Simulation summary

r2SCAN run on NbGaO4 (C2/m, monoclinic), Pb incorporated on the Ga sublattice, 1 in 6 finished: net spin magnetic moment per cell = 1 μB, largest local spin magnetic moment μ_spin = 0.190 μB
TASK run on BaO3 (Aea2, orthorhombic), P incorporated on the O sublattice (5-fold site), 16.7% P finished: net spin magnetic moment per cell = 1 μB, largest local spin magnetic moment μ_spin = 0.256 μB
r2SCAN+rVV10 run on Hf2BiNaO6 (R3, rhombohedral), neutral H interstitial defect, 40-atom cell finished: net spin magnetic moment per cell = 1 μB, largest local spin magnetic moment μ_spin = 0.206 μB
PBEsol run on SrWO4 (C2/c), In substituting for W, 1 in 4 (remark: doubtful: it relaxed to a cell whose proportions differ from the given one's by over 8%) finished: net spin magnetic moment per cell = 3 μB, largest local spin magnetic moment μ_spin = 0.598 μB
vdW-DF2 run on Cs2ScCl5 (P4/mmm), Zr substituting for Sc, 1 in 4 finished: net spin magnetic moment per cell = 1 μB, largest local spin magnetic moment μ_spin = 0.607 μB
OFR2 run on ordered Cd0.8Hg0.2S0.6Te0.4 (Cm, monoclinic), Sb incorporated on the Te sublattice (site 1 of 2), 1 in 6 (remark: doubtful) finished: net spin magnetic moment per cell = 0.117 μB, largest local spin magnetic moment μ_spin = 0.025 μB
PBEsol run on HfZrSSe3 (P3m1), I substituting for S (next to 3 Zr), 1 in 6 (remark: doubtful) finished: net spin magnetic moment per cell = 0.000 μB, largest local spin magnetic moment μ_spin = 0.000 μB
BLYP+D3 run on AlLiRb2H6 (Fm-3m, cubic), Ba incorporated on the Rb sublattice, 1 in 8 (remark: doubtful) finished: net spin magnetic moment per cell = 0.373 μB, largest local spin magnetic moment μ_spin = 0.021 μB
WC run on rock-salt SrO (Fm-3m, cubic), Lu incorporated on the Sr sublattice, 1 in 16 (remark: doubtful: the moment doesn't fit the electron count, so bands are partly filled on this k-mesh) finished: net spin magnetic moment per cell = 0.778 μB, largest local spin magnetic moment μ_spin = 0.059 μB
PBEsol run on Ca2PbBr6, neutral Br vacancy (next to 1 Ca and 2 Pb) in a sheet, 27-atom cell finished: net spin magnetic moment per cell = 1 μB, largest local spin magnetic moment μ_spin = 0.171 μB
optB88-vdW run on RbHS (Cmcm, orthorhombic), neutral vacant Rb site, 24-atom cell (remark: doubtful: the moment doesn't fit the electron count, so bands are partly filled on this k-mesh) finished: net spin magnetic moment per cell = 0.793 μB, largest local spin magnetic moment μ_spin = 0.113 μB
r2SCAN run on TaVO4 (P2/c, monoclinic), neutral Ta interstitial, 24-atom cell (remark: doubtful) finished: net spin magnetic moment per cell = 6.999 μB, largest local spin magnetic moment μ_spin = 2.111 μB